First-principles data

| formula | symmetry | case | method | result |
|---|---|---|---|---|
| AlBP2 (100) surface | #12 | 11.7 Å thick film | PET-MAD-S 1.6 (machine-learned potential) | surface energy 0.71 J/m2 |
| Al3As3Ga3P2Sb | #8 | - | DFT (r2SCAN) | volume 22.9 Å³/atom |
| AlGaIn2N4 (11-20) surface | #160 | 5.0 Å thick film | SCAN | ionization energy 5.22 eV |
| AlGaNP | #25 | neutral Ga on the Al site, 32-atom simulation cell | DFT (PBEsol) | mean outward shift of the defect site's first shell of neighbours 0.038 Å; largest shift of a host atom 0.041 Å |